r²SCAN+rVV10 gives the band of the N-H stretch of weakly hydrogen-bonded NH bonded to two Si (2 modes per cell) at the reacting site before the step Ru(dmbd)(CO)3 → Ru(dmbd)(CO)2* + CO (dmbd = 2,3-dimethylbutadiene) on β-Si3N4(0001) with 6.0 NH2 and 6.0 NH per nm² (1.5 nm² cell) (remark: such values missed their lab check in r2SCAN+rVV10) a harmonic wavenumber (intensity-weighted mean) of 3394 cm-1 and a harmonic wavenumber with D in place of H of 2479 cm-1.

rev-vdW-DF2 gives the band of the Hf-O stretch of OH bonded to Hf (mixed with the bend of OH bonded to Hf; the 2nd highest in wavenumber of 3 such; one mode per cell) at the reacting site before the step Hf-O-H* + InMe3 → Hf-O-InMe2* + CH4 (earlier: HfCl4 binds at O-H and loses Cl as HCl, then H2O replaces the grafted group's Cl with OH, releasing HCl (three times)) on hydroxylated α-cristobalite SiO2(101) (single silanols, 4.9 OH/nm²) (cell covering 1.6 square nanometres) (remark: such values missed their lab check in r2SCAN+rVV10; less sure, as it couples to atoms that were held) a harmonic wavenumber of 609 cm-1.

DFT (PBEsol) predicts that the band of the skeletal bend at N bonded to two Al and two C (mixed with the symmetric Al-N stretch of N bonded to two Al and two C; one mode per cell) at the reacting site after the step SiMe3* → SiMe2* + Me* (earlier: SiMe3(NMe2) dissociates at its bond to NMe2) on bare Al(111) surface (cell covering 1.1 square nanometres) (remark: such values missed their lab check in r2SCAN+rVV10; the product may have lower forms) has a harmonic wavenumber of 475 cm-1.

rev-vdW-DF2 gives the band of the bend of SiH bonded to Hf and two O (mixed with the antisymmetric Hf-O stretch of O bonded to three Hf and Si; wag of H bonded to Hf and Si; one mode per cell) at the reacting site after the step O-H* + SiH3(NSi2H6) → O-SiH3* + disilazane on hydroxylated m-HfO2(-111) with 2.3 terminal and 2.3 bridging OH groups per nm² (cell covering 1.3 square nanometres) (remark: such values missed their lab check in r2SCAN+rVV10; the product may have lower forms; less sure, as it couples to atoms that were held) a harmonic wavenumber of 648 cm-1.

DFT (PBEsol) predicts that the band of the umbrella of CH3 bonded to Al (one mode per cell) at the reacting site after the step AlHMe2 → AlMe2* + H* on bare Mo(110) surface (cell covering 1.1 square nanometres) (remark: such values missed their lab check in r2SCAN+rVV10; the product may have lower forms) has a harmonic wavenumber of 1128 cm-1.

r²SCAN+rVV10 gives the band of the umbrella of CH3 bonded to N (mixed with the antisymmetric deformation of CH3 bonded to N; 2 modes per cell) at the reacting site after the step SiMe3(NMe2) → SiMe3* + NMe2* on adsorbate-free hexagonal La2O3(0001) (cell covering 1.2 square nanometres) (remark: such values missed their lab check in r2SCAN+rVV10; the product may have lower forms) a harmonic wavenumber (intensity-weighted mean) of 1419 cm-1.

r2SCAN meta-GGA predicts that B on Ga's site next to Mn on Ga's site in wurtzite GaN (space group P63mc) (charge +1, C1 symmetry, local vibrational mode: the 5th highest of 10, in a phonon gap) (remark: its lab check passed, but had no case like this) has a harmonic wavenumber of 514 cm-1 and a harmonic wavenumber (¹⁰B in place of ¹¹B at the defect's B) of 516 cm-1.

r²SCAN+rVV10 predicts that the band of the Ge-B stretch of BH2 bonded to two Ge (the higher in wavenumber of 2 such; one mode per cell) at the reacting site after the step BH3(g) → BH2* + H* (at the two atoms of one dimer (bare Ge and bare Ge)) on (2×1) reconstruction of clean Si(001) (cell covering 2.4 square nanometres) (remark: the product may have lower forms) has a harmonic wavenumber of 595 cm-1 and a harmonic wavenumber with D in place of H of 517 cm-1.

r²SCAN+rVV10 predicts that the band of the bend of OH bonded to Ga and In (one mode per cell) at the reacting site before the step O-Si(SiCl3)Cl2* + H2O → O-Si(SiCl3)Cl(OH)* + HCl (earlier: Si2Cl6 binds at O-H and loses Cl as HCl; SiCl3 = trichlorosilyl) on amorphous InGaZnO4 with a surface OH density of 6.9 nm⁻² (cell covering 1.2 square nanometres) (remark: such values missed their lab check in r2SCAN+rVV10; one small patch, and a learned potential made the glass) has a harmonic wavenumber of 991 cm-1 and a harmonic wavenumber with D in place of H of 742 cm-1.

RPBE gives P_Ge–S_Ge in diamond-cubic germanium (at the measured lattice, charge +1, C3v symmetry, local vibrational mode: the 2nd highest of 2, 2-fold degenerate) a harmonic wavenumber (64-site cell, one k-point) of 304 cm-1.

r²SCAN+rVV10 predicts that the band of the C-H stretch of CH3 bonded to N (mixed with the antisymmetric C-H stretch of CH3 bonded to N; the 2nd highest in wavenumber of 4 such; 2 modes per cell) at the reacting site after the step Hf(NMe2)4 → Hf(NMe2)3* + NMe2* on Ru(0001) with 0.25 ML of O in hcp hollows, (2×2) (cell covering 1.0 square nanometres) (remark: such values missed their lab check in r2SCAN+rVV10; the product may have lower forms) has a harmonic wavenumber (intensity-weighted mean) of 2948 cm-1, an anharmonic wavenumber (Morse estimate) of 2819 cm-1 and a harmonic wavenumber with D in place of H of 2164 cm-1.

PBEsol at r²SCAN's lattice gives a vacancy of N next to interstitial H in wurtzite AlN (space group P63mc) (charge -2, Cs symmetry, local vibrational mode: the 3rd highest of 3) a harmonic wavenumber of 1131 cm-1.

DFT (PBEsol) gives the band of the antisymmetric Hf-N stretch of N bonded to two C and Hf (mixed with the rock of CH3 bonded to C; one mode per cell) at the reacting site after the step Si-H* + Hf(NEtMe)4 → Si-Hf(NEtMe)3* + HNEtMe on Si0.5Ge0.5(100)-(2×1), with one H on each dimer atom (1.2 nm² cell) (remark: one random arrangement of the alloy; the product may have lower forms) a harmonic wavenumber of 568 cm-1.

PBEsol at r²SCAN's lattice gives Li_Zn–V_Se in zinc-blende ZnSe (charge -1, C3v symmetry, local vibrational mode: the only one, 2-fold degenerate) (remark: the structure may be metastable in r2SCAN) a harmonic wavenumber (64-site cell, one k-point) of 370 cm-1.

r2SCAN meta-GGA predicts that Be on In's site in zinc-blende InP (space group F-43m) (charge -1, Td symmetry, local vibrational mode: the 2nd highest of 2, 3-fold degenerate, in a phonon gap) (remark: its lab check passed, but had no case like this) has a harmonic wavenumber of 245 cm-1 and a harmonic wavenumber (64-site cell, one k-point) of 243 cm-1.

RPBE at r²SCAN's lattice predicts that Be on Si's site in 4H-SiC (space group P63mc) (4H polytype, charge -2, C3v symmetry, local vibrational mode: the 2nd highest of 3, mostly of atoms other than the defect's Be, in a phonon gap) (remark: its lab check passed, but had no case like this) has a harmonic wavenumber of 665 cm-1.